Calculated properties

CI4 (I-42m) by evGW@r2SCAN => calculated Eg 3.81 eV